Simulation summary

PET-OMAD-S (machine-learned potential) gives tetragonal BeHg<sub>4</sub>Se<sub>5</sub> [I-4] (+1% biaxial strain in the (001) plane) a lowest optical phonon at the zone centre (negative if imaginary) of 24.42 cm⁻¹. PET-OMat-S (machine-learned potential) predicts that hexagonal Hf<sub>2</sub>ZnN [P6<sub>3</sub>/mmc] (at 4.5 GPa) has a lowest optical phonon at the zone centre (negative if imaginary) of 41.72 cm⁻¹.